Computed values

Within HSE06 hybrid DFT, NaCuP6O16 (C2/m, #12) is found to have an average distance between Na and its 2 nearest neighbours of 2.142 Å and an average distance between Cu and its 2 nearest neighbours of 1.895 Å. Cs3K2NaAs2 (C2/m, #12) was studied in r2SCAN meta-GGA, where its average distance between Na and its 2 nearest neighbours equals 2.794 Å and its average distance between K and its 2 nearest neighbours equals 3.306 Å. Within HSE06 hybrid DFT, Na3AuCo4O8 (Imm2, #44) is found to have an average distance between Na and its 2 nearest neighbours of 2.252 Å.